Within MS2, MgSb2 in Pna21 is found to have a V/N of 35.9 A^3/atom.
SnPtS2Te2 in P3m1 (-1% biaxial strain in the (0001) plane) was studied in r2SCAN+D3(BJ) (remark: without LO-TO splitting), where its top zone-centre optical mode equals 315 1/cm.